Calculations on a Ga atom (bonded to 4 O; 3.51 Å from the defect) at an O vacancy holding one H (charge -1; as H on metal; the missing O was bonded to 3 Ga; nearest metals Ga at 1.5 Å, Ga at 2.0 Å, Zn at 2.7 Å, Ga at 2.8 Å and Zn at 3.4 Å) in amorphous Ga-Zn oxide (Ga:Zn = 2:1) with LAK on r2SCAN geometries (remark: such values missed their lab check; a learned potential made the glass; metals trap two of the electrons) yield a gallium-71 quadrupolar coupling C_Q of 20.4 MHz.
With LAK on r2SCAN geometries, we obtain for a Ga atom (bonded to 4 O; 3.10 Å from the defect) at an O vacancy holding one H (charge -1; as H on metal; the missing O was bonded to 2 In, 1 Ga and 1 Zn; nearest metals In at 1.7 Å, Ga at 2.0 Å, In at 2.4 Å, Zn at 2.7 Å and Zn at 3.4 Å) in reduced-density amorphous InGaZnO$_{4}$ (ρ = 4.75 g cm⁻³) (remark: such values missed their lab check; a learned potential made the glass; it may ionize in a larger cell; metals trap two of the electrons, and in HSE06 such forms are almost never as stable as charge +1) a gallium-71 quadrupolar coupling C_Q of 18.9 MHz.